According to transition-state theory on PBEsol with r2SCAN+rVV10's prefactor, a single Ni adatom on Cu(100) under 1.5% of biaxial tension (remark: not checked against measurements) has a hop frequency per pathway in the easiest direction at 25 °C of 0.0018 s⁻¹, a hop frequency per pathway in the easiest direction at 100 °C of 2.1 s⁻¹, a hop frequency per pathway in the easiest direction at 250 °C of 6700 s⁻¹ and a hop frequency per pathway in the easiest direction at 400 °C of 590000 s⁻¹. According to r2SCAN+rVV10, the reaction Hf(CF3COO)2* + Cl* + CF3COOH(g) → Hf(CF3COO)3* + HCl(g) at a top Hf atom (originally bonded to 4 O and 3 Cl) on chlorinated monoclinic HfO2(-111), with 9.2 Cl per nm² (1.31 nm² cell) (remark: not checked against measurements; includes the strain of a crowded layer; may include a rearrangement of the surface) has a reaction energy of the ligand's uptake of -0.53 eV. At the r2SCAN+rVV10 level, antipolar orthorhombic (Pbca) HfO2 co-doped with 12.5 cat.% Y and 6.25 cat.% W (stress-free, one quasi-random Hf26Y4W2O64 cell) (remark: not checked against measurements) shows a pseudocubic short-axis length of 5.025 Å, a middle pseudocubic lattice parameter of 5.077 Å and a longest pseudocubic axis of 5.244 Å. According to rev-vdW-DF2//r2SCAN+rVV10, the reaction Zr* + 4 F* + 3 HI(g) → Zr vacancy + ZrFI3(g) + 3 HF(g) at a top Zr atom (originally bonded to 6 F) on ZrF4 in the amorphous phase (1.39 nm² cell) (remark: r2SCAN+rVV10 missed its lab check on which materials etch; one site of one small amorphous model) has an overall reaction energy, normalized per atom removed of 3.43 eV. At the r2SCAN level, an O atom (bonded to 1 In, 1 Ga and 1 Zn; 3.35 Å from the defect) at interstitial H (charge -1; as a hydroxyl; nearest metals Zn at 2.4 Å, Zn at 2.5 Å, Zn at 2.6 Å, Zn at 2.7 Å and In at 2.8 Å) in a-InGaZnO (In:Ga:Zn = 1:1:2) (remark: such values missed their lab check; a learned potential made the glass; it may ionize in a larger cell; metals trap two of the electrons, and in HSE06 such forms are almost never as stable as charge +1) shows a C_Q(¹⁷O) of 4.39 MHz and an asymmetry η_Q of the quadrupole coupling tensor of 0.64. At the HISS level, interstitial O near the interface of amorphous HfO2 on amorphous InGaZnO4 (0.8 Å into the amorphous InGaZnO4 from interface 2, bonded to 1 Hf + 1 In + 1 O at charge +1, bonded to 1 Ga + 2 Hf at charge -2) (remark: one site in one model; the glass itself may hold the carrier; includes a wider rearrangement of the stack; not converged with the cell's size; the same calculation in HSE06 missed its lab check) shows a (0/-2) charge transition level above the a-InGaZnO4 VBM of 3.22 eV. According to r2SCAN with HSE06 band edges, Mg-site Ni in ordered Mg0.25Zn0.75Se (No. 215) (an ordered alloy) (remark: this method missed its lab check on levels) has a zero-phonon transition energy for hole capture by the q = -1 defect of 2.04 eV, a reorganisation energy λ for hole capture by a centre of charge -1 of 0.23 eV, a mean phonon energy E_ph for capture of a hole by the -1 charge state of 21 meV, a lower-bound estimate of the Huang–Rhys parameter S for hole trapping in charge state -1 of 11.0, a classical barrier ΔE_b for non-radiative hole capture in the -1 charge state of 3.55 eV and an emission linewidth at 300 K for hole capture by the -1 charge state of 0.26 eV. According to r2SCAN-D4//ωB97X-D3(BJ), electron-impact ionization of the gaseous pyridine adduct of Co(CO)2(NO) yielding the pyridine cation, neutral Co(CO)2(NO) and 2 electrons (py: pyridine) (remark: not checked against measurements) has a thermochemical threshold E_th(0 K) of 10.12 eV. According to PBEsol on r2SCAN geometries, Nb-site Sb in niobium mononitride (No. 187) (remark: not checked against measurements) has a Sb impurity formation energy, referenced to bulk Sb and bulk Nb of 5.35 eV. At the DD-RSH-CAM level, Dy-site Ce in bixbyite dysprosia (on the 8a site with 6 O neighbours at a mean 2.28 Å) (remark: not checked against measurements) shows an emission linewidth at 300 K for hole capture by the 0 charge state of 0.78 eV. According to r2SCAN on r2SCAN+rVV10 geometries, the reaction Si-H + HCl → Si-Cl + H2 of one molecule with one Si-H bond in hydrogenated amorphous SiCN with 21 atomic percent hydrogen (simulated as Si46N32C26H28) (at one 1.49 Å bond picked as typical, with the attacked Si bonded to 1 H, 1 N and 2 C, and the leaving H to 1 Si) (remark: not checked against measurements; the glass is a bond-switching model; other bonds change too; this glass's gap and easiest reactions may be those of defects) has an encounter complex energy relative to the infinitely separated molecule and glass of 1.06 eV. At the LAK on r2SCAN geometries level, an O atom (neighbours Zn at 1.89 Å (which has 4 O), Zn at 1.92 Å (4 O), In at 2.15 Å (5 O); 3.09 Å from the defect) at an O vacancy holding one H (charge -1; as H on metal; the missing O was bonded to 2 In and 2 Zn; nearest metals In at 2.2 Å, In at 2.3 Å, Zn at 2.4 Å, Ga at 2.9 Å and Zn at 3.0 Å) in a-InGaZnO (In:Ga:Zn = 2:1:3) (remark: such values missed their lab check; a learned potential made the glass; it may ionize in a larger cell; metals trap two of the electrons, and in HSE06 such forms are almost never as stable as charge +1) shows a C_Q(¹⁷O) of 4.82 MHz and an asymmetry η_Q of the quadrupole coupling tensor of 0.32.